Formula	Space group	Functional	Incompressibility [GPa]	lab value
tungsten diselenide	P63mc	r²SCAN+rVV10	52	WSe2 (P63/mmc): bulk modulus = 72 GPa
GeMoO4	Cmmm	r2SCAN	258	-
HgSn6	Cmcm	r²SCAN+rVV10	43	-
Sc2O2Te	I4/mmm	r2SCAN	98	-
magnesium cyanamide	I-42d	r²SCAN+rVV10	254	-
TiAl3-type TaPd3	-	r2SCAN	231	-
HfTi2	P6/mmm	r2SCAN	105	-
Nb3MnFe4Sb4	P-43m	r2SCAN	141	-
Ge4Si5O18	C2	r2SCAN	41	-
ordered MgIn2Se1.5S2.5	Cm	r²SCAN+rVV10	69	-
Cu3GaS4	P-43m	r2SCAN	88	-
V3MoN4	P-6m2	r2SCAN	360	-
SnGeSeS	R3m	r²SCAN+rVV10	32	-
MnSiP5	P-1	r2SCAN	128	-
LaHS	P63/mmc	r2SCAN	83	-
Sb2O3F3	R32	r2SCAN	43	-